Task: estimate the LDA result for monoclinic As5GaIn5N [Cm, No. 8] (2 GPa).
Answer: DOS near EF (about ±0.4 eV) 0.118 states/eV per atom